First-principles data

r²SCAN+rVV10 predicts that Tl2Te3 (#9) has an electron effective mass of 0.62 m0.

r²SCAN gives BaGe2O5 (#64) an electron effective mass of 0.33 m0.

r²SCAN gives CsAmNb2O7 (Pmc21) an electron effective mass of 7.20 m0.

r²SCAN gives CaZr(AsO4)2 (#12) an electron effective mass of 0.98 m0.

r²SCAN+U gives NiGeF6 (P-31c) an electron effective mass of 13.00 m0.

r²SCAN predicts that Na8GeO6 (P63cm) has an electron effective mass of 0.41 m0.

r²SCAN+rVV10 gives RbRuS2 (#15) an electron effective mass of 2.80 m0.

r²SCAN+U gives MgFe11O18 (P1) an electron effective mass of 6.00 m0.

r²SCAN+rVV10 predicts that La2HBr3 (C2/m) has an electron effective mass of 1.50 m0.

r²SCAN gives double perovskite K2LiInF6 an electron effective mass of 0.71 m0.

r²SCAN+U predicts that Tl3Mn2CrF9 (#12) has an electron effective mass of 0.49 m0.

r²SCAN predicts that La4Cu6MgS10 (#2) has an electron effective mass of 1.40 m0.

r²SCAN+rVV10 gives Sr2YbSbBr3 (#123) an electron effective mass of 0.43 m0.

r²SCAN+U gives BaLa4Cr4TiO15 (C2/c) an electron effective mass of 3.80 m0.

r²SCAN gives Zn4Ta2O9 (Pbcn) an electron effective mass of 0.60 m0.

r²SCAN+U gives LiTiP2O7 (#4) an electron effective mass of 17.00 m0.

r²SCAN+rVV10 gives Mg3In2F8 (C2/m) an electron effective mass of 0.90 m0.

r²SCAN predicts that RaBe3O4 (#190) has an electron effective mass of 0.43 m0.

r²SCAN+U gives Mn2HfTiO6 (R3) an electron effective mass of 4.70 m0.

r²SCAN+rVV10 predicts that ordered Rb0.4Li0.6Br (#12) has an electron effective mass of 0.37 m0.

r²SCAN+rVV10 predicts that Cs2K2OCl2 (#139) has an electron effective mass of 0.46 m0.

r²SCAN gives Li3Mg2SbS6 (C2/m) an electron effective mass of 0.89 m0.

r²SCAN+rVV10 predicts that C5H5BBrNO2 (P21/c) has an electron effective mass of 2.50 m0.

r²SCAN+rVV10 gives C16H11N5S2 (#2) an electron effective mass of 2.90 m0.

r²SCAN+U+rVV10 gives K3Ti2Cl9 (Cmc21) an electron effective mass of 6.60 m0.

r²SCAN+rVV10 predicts that K2MgSnPo4 (#121) has an electron effective mass of 0.32 m0.

r²SCAN predicts that CaLa2Cu2O7 (#139) has an electron effective mass of 1.40 m0.

r²SCAN predicts that Li8PbO6 (R-3) has an electron effective mass of 0.77 m0.

r²SCAN gives GdFeON (Pca21) an electron effective mass of 2.20 m0.

r²SCAN predicts that HfNH (F-43m) has an electron effective mass of 0.49 m0.

r²SCAN gives KAlF4 (#127) an electron effective mass of 0.55 m0.

r²SCAN+rVV10 gives Cs2Hg3Br8 (C2/m) an electron effective mass of 0.63 m0.